First-principles data

Re1 Sn4 Ta3 W4 (Amm2)
functional: PBEsol
density of electronic states g(E) within roughly 0.4 eV on either side of the Fermi level: 0.555 states/eV per atom

Cd1 In1 Li1 Se3 (Cm)
functional: PBEsol+D3(BJ)
calculated E<sub>g</sub>^dir: 1.083 eV

Sc5Fe4Cu (P4/mmm)
functional: PET-OMat-S (machine-learned potential)
lowest zone-center optical phonon frequency (negative if imaginary): 51.70 cm⁻¹

Sr3Sc2Cu2O5Se2 (I4/mmm)
functional: r2SCAN
conduction-band effective mass: 0.34 m_0

Cu4 In2 Ni5 Sb1 (P3m1)
functional: PBEsol
formation energy from the elements: 0.0 eV per atom

Al1 Ni1 Pt1 Ru1 (F-43m)
functional: rVV10
atomic volume: 14 Å^3/atom

HgI (I4/mmm), -3% biaxial strain in the (001) plane
functional: MGGAC
calculated E<sub>g</sub>^dir: 2.637 eV

Pb1 S2 Zn1 (P3m1), at 2 GPa
functional: GLLB-SC
conduction-band effective mass: 0.47 m_0